First-principles data

We ran MACE-MPA-0 (machine-learned potential) on SnGe [P63mc] (at 4.5 GPa) and found that its volume is 26.9 Å³ per atom.
When HfTe2 [P-3m1] is calculated with PBE+D3(BJ) (remark: doubtful), the volume is 28.6 Å³ per atom.
When FeNi2O4 [Fd-3m] (-0.8% biaxial strain in the (001) plane) is calculated with PET-OMAD-S (machine-learned potential), the volume is 9.1 Å³ per atom.
We ran DFT-PBE on AlGa5N6 [P3m1] and found that its volume is 11.6 Å³ per atom.
We ran MACE-MPA-0+D3(BJ) (machine-learned potential) on InGa7PAs7 [Cm] (+3% biaxial strain in the (001) plane) and found that its volume is 24.1 Å³ per atom.
When GaAlAsSb [Pmm2] is calculated with DFT-PBEsol, the volume is 25.8 Å³ per atom.
We ran DFT-PBEsol on Ti2NbCo8Cu [Pmm2] (+1% biaxial strain in the (001) plane) and found that its volume is 11.7 Å³ per atom.
We ran GFN1-xTB (tight binding) on In3GaPAs3 [R3m] (+3% uniaxial strain along [11-20]) and found that its volume is 26.4 Å³ per atom.
We ran DFT-PBE on Co4GeSi3 [R3] (-2.25% biaxial strain in the (0001) plane) and found that its volume is 11.0 Å³ per atom.
When Nb2CSi [Pmmn] (at 12 GPa) is calculated with PET-OMAD-S (machine-learned potential), the volume is 13.1 Å³ per atom.
We ran PET-OMat-S (machine-learned potential) on Cr2WMoN4 [Cm] (-1.2% biaxial strain in the (100) plane) and found that its volume is 9.1 Å³ per atom.
When Dy2Co3Ga9 [Cmcm] is calculated with DFT-PBE, the volume is 15.8 Å³ per atom.